First-principles data

GGA-PBE gives rhombohedral In2GaAlO6 (space group R3, #146) ([1-100]–[0001] shear strain: +0.75%) a ΔE vs. the undeformed cell of 0.151 meV/atom and a shearing stress (τ) of 0.508 GPa.

GGA-PBE predicts that trigonal Cd5ZnS6 (space group P3m1, #156) (-1% biaxial strain parallel to (0001)) has a ΔE vs. the undeformed cell of 1.399 meV/atom and a mean in-plane stress σ∥ (positive = tensile) of -0.925 GPa.

GGA-PBEsol gives SiGe5N8 (space group I-4) (+1.5% biaxial strain in the (001) plane) a mean in-plane stress σ∥ (positive = tensile) of 3.872 GPa.

GGA-PBEsol gives an atomically thin sheet of BiSbSe3 an E_vac − E_VBM of 5.62 eV.

GGA-PBEsol predicts that cubic BaSrZr2O6 (space group Fm-3m, #225) (in the BaCaZr2O6 lattice) has a lowest q = 0 optical phonon frequency ν_opt (minus sign if imaginary) of -153.9 cm-1.

CHGNet 0.3.0 (machine-learned potential) gives orthorhombic HfZrTi2Se8 (space group Pmm2, #25) (-2% biaxial strain parallel to (001)) a mean atomic volume of 24.3 Å³/atom.

PET-OMat-S (machine-learned potential) predicts that monoclinic CaTiCl5 (space group C2/c, #15) (uniaxial ε_[001] = +1.5%, ε⊥ = 0) has a ΔE vs. the undeformed cell of 1.153 meV/atom and a longitudinal stress in uniaxial tension (+) or compression (−) of 0.873 GPa.

PBE+D4 gives trigonal ordered Cd0.5Zn0.5O (space group P3m1, #156) (remark: without LO-TO splitting) an ω_max(Γ) of 527 cm-1.